Formula	Space group	Case	Theory	Remark	Result
Rb₄NpPu₃Te₈	#166	-	r²SCAN+rVV10 shifted to the HSE06 gap	-	static index of refraction (electronic only) 2.45; high-frequency dielectric constant 6.00; real part of the complex refractive index at 589 nm 2.92; birefringence in the long-wavelength limit 0.284; birefringence (λ = 589 nm) 0.812; direct absorption onset at α = 1 μm⁻¹ 1.86 eV
Cd2SnSiAs4	I-4	Co on Sn's site	HSE06	-	E(1-/2-) - E_VBM 0.53 eV; E_CBM - E(1-/2-) 0.38 eV
Ti2NbCo9	R-3m	-	r²SCAN + SOC	-	orbital contribution to the Ti magnetic moment with spins oriented along the c axis -0.027 μ_B; m_orb(Ti) for M ∥ a -0.032 μ_B
Fe(SO₄)₂	#2	-	r²SCAN+rVV10	-	formation energy -1.33 eV atom⁻¹
SrIn₂N₂	#194	p-type carriers	HSE06 + SOC	-	S at carrier concentration 1e+21 cm⁻³ and T = 600 K 73 μV/K
interstitial chlorine segregated at the MoSi₂(110)/Si(111) interface	-	1.95×10¹⁴ per cm²	HSE06	another sort of site lies lower; a nearly equal site gives another shift; the contact is strongly strained; a lone dopant may differ; an idealized interface; the same calculation in r2SCAN failed its lab check	interstitial energy in the silicon interior with respect to the main interface site 2.50 eV; energy with respect to the main interfacial site when replacing silicon in the first atomic layer of MoSi₂ -0.53 eV; ΔE (main interface site → interfacial interstitial site) 0.00 eV; E(interstitial in MoSi₂ bulk) − E(main interface site) 9.37 eV
Li₄ZrIrO₆	#5	-	r2SCAN	-	Ir-site μ_spin magnitude (incl. SOC) 0.05 μ_B
NaPtIrO₆	#163	-	r2SCAN	-	DOS at E_F with SOC 0.50 per eV per atom
La₃YO₆	#148	vanadium-on-Y substitution, site 3a at 0 0 0	r²SCAN with HSE06 band edges	-	0–0 transition energy for electron capture starting from charge state +2 3.04 eV; d_FC (electron capture, initial charge state +2) 0.91 eV; average phonon energy for electron capture in charge state +2 68 meV; HR factor S, lower limit (e⁻ capture, charge state +2) 13.5; classical electron capture barrier ΔE_b (initial charge +2) 1.25 eV; peak emission energy E_em for electron capture at charge +2 (if radiative) 2.13 eV
AgCu2MnSe4	I-42m	-	r2SCAN	-	one-dimensional r.m.s. amplitude of vibration of silver atoms at 0 K 0.055 Å; one-dimensional r.m.s. amplitude of vibration of copper atoms at 0 K 0.055 Å; one-dimensional r.m.s. amplitude of vibration of manganese atoms at 0 K 0.051 Å; one-dimensional r.m.s. amplitude of vibration of selenium atoms at 0 K 0.049 Å
Bi₄Ge₃O₁₂ (100)/Rb₂TeCl₆ (100) heterojunction	-	-	r²SCAN+rVV10 with HSE06 band edges	this method missed its lab check	band offset CBM(film) − CBM(substrate) 0.08 eV
MgHg₂S₃	#36	-	r²SCAN+rVV10	-	RMS atomic displacement (Mg, a axis, 298 K) 0.129 Å; b-axis RMS displacement of Mg at 298 K 0.128 Å; rms thermal displacement of Mg atoms parallel to c at 298 K 0.130 Å; RMS atomic displacement (Hg, a axis, 298 K) 0.180 Å; b-axis RMS displacement of Hg at 298 K 0.181 Å; rms thermal displacement of Hg atoms parallel to c at 298 K 0.188 Å